| formula | space group | method | result |
|---|---|---|---|
| ZrPd5 | C2/m | r2SCAN | real part ε1 of the complex permittivity for 633 nm light 5.2; imaginary part of the dielectric function at 633 nm 27 |
| hexagonal Sc-Zr-Al compound ScZr5Al3 | P6_3/mcm, No. 193 | r2SCAN | d ln M/d ln V 1.21; bulk modulus B 101 GPa |